First-principles data

Th2Pd (I4/mcm) was studied in PBEsol with spin–orbit coupling, where its Tc with μ* = 0.10 equals 2.9 K and its Tc with μ* = 0.16 equals 1.4 K.
YRhSn (P-62m, No. 189) was studied in PBEsol with spin–orbit coupling, where its Tc with μ* = 0.10 equals 1.6 K and its Tc with μ* = 0.16 equals 0.56 K.
Y5SiS4 (I4/m) was studied in DFT (r2SCAN), where its Tc with μ* = 0.10 equals 0.39 K and its Tc with μ* = 0.16 equals 0.00 K.
Within PBEsol with spin–orbit coupling, Heusler LiNi$_2$Sn is found to have a Tc with μ* = 0.10 of 0.00 K and a Tc with μ* = 0.16 of 0.00 K.
Within PBEsol with spin–orbit coupling, AuSn (Pnma, No. 62) is found to have a Tc with μ* = 0.10 of 3.1 K and a Tc with μ* = 0.16 of 1.7 K.
Within PBEsol with spin–orbit coupling, half-Heusler MgAuSn (F-43m) is found to have a Tc with μ* = 0.10 of 0.00 K and a Tc with μ* = 0.16 of 0.00 K.
Within PBEsol with spin–orbit coupling, C49 hafnium disilicide (Cmcm, No. 63) is found to have a Tc with μ* = 0.10 of 0.00 K and a Tc with μ* = 0.16 of 0.00 K.
Within PBEsol with spin–orbit coupling, SrAu$_2$Al$_5$ (Immm, No. 71) is found to have a Tc with μ* = 0.10 of 0.37 K and a Tc with μ* = 0.16 of 0.00 K.
Within DFT (r2SCAN), SrPdIn4 (Cmcm) is found to have a Tc with μ* = 0.10 of 0.56 K and a Tc with μ* = 0.16 of 0.10 K.
LaCoAl$_4$ (Pmma, No. 51) was studied in DFT (r2SCAN), where its Tc with μ* = 0.10 equals 0.00 K and its Tc with μ* = 0.16 equals 0.00 K.
Within PBEsol with spin–orbit coupling, CuAuSn (I4/mmm, No. 139) is found to have a Tc with μ* = 0.10 of 0.62 K and a Tc with μ* = 0.16 of 0.14 K.
Ca$_4$In$_2$N (I4$_1$/amd, No. 141) was studied in DFT (r2SCAN), where its Tc with μ* = 0.10 equals 0.00 K and its Tc with μ* = 0.16 equals 0.00 K.